Computed values

[PBEsol] Li4MnVAs3O12 (P1): Hill-averaged shear modulus G_H = 32.76 GPa, Young's modulus E in the Hill approximation = 85.79 GPa, maximum spin magnetic moment on a single atom = 4.154 μB, ν_H = 0.309, polycrystalline longitudinal elastic wave velocity v_l = 5.738 km s⁻¹, transverse elastic wave velocity in the polycrystal = 3.014 km s⁻¹
[MACE-MPA-0 (machine-learned potential)] K2ZrTaC6 (Fm-3m): Hill-averaged shear modulus G_H = 16.21 GPa, Young's modulus E in the Hill approximation = 45.16 GPa, C11 = 141.6 GPa, C12 = 34.33 GPa, C44 = 5.06 GPa, ν_H = 0.393
[GFN1-xTB (tight binding)] skippenite (Bi2Se2Te) (R-3m): Hill-averaged shear modulus G_H = 14.71 GPa, Young's modulus E in the Hill approximation = 39.04 GPa, total energy with respect to the Pm structure = -5.39 meV atom⁻¹, ν_H = 0.327
[BLYP] half-Heusler TiNiSn (F-43m): Hill-averaged shear modulus G_H = 65.40 GPa, Young's modulus E in the Hill approximation = 166.6 GPa, C11 = 207.6 GPa, C12 = 79.94 GPa, C44 = 66.45 GPa [experiment: shear modulus = 67.5 GPa (half-Heusler, isotropic polycrystal, printed as c44, RUS), Young's modulus = 171.6 GPa (half-Heusler, polycrystal, RUS)]